palladium(IV) oxide [Pnnm, no. 58], temperature: 300 by Boltzmann equation in PET-MAD (on a structure that the potential relaxed and DFT didn't) → phonon mean free path at 50% cumulative lattice thermal conductivity at room temperature (BTE, machine-learning potential) 52.7 nm
GaAcO3 [Pm-3m], temperature: 300 by Boltzmann equation in PET-MAD (on a structure that the potential relaxed and DFT didn't) → phonon mean free path at 50% cumulative lattice thermal conductivity at room temperature (BTE, machine-learning potential) 6.7 nm
O3-sodium cobalt oxide [R-3m, no. 166], temperature: 300 by Boltzmann equation in PET-MAD (on a structure that the potential relaxed and DFT didn't) → phonon mean free path at 50% cumulative lattice thermal conductivity at room temperature (BTE, machine-learning potential) 51.5 nm
PtGeS [Pca21, no. 29], temperature: 300 by Boltzmann equation in PET-OMAD (on a structure that the potential relaxed and DFT didn't) → phonon mean free path at 50% cumulative lattice thermal conductivity at room temperature (BTE, machine-learning potential) 147.9 nm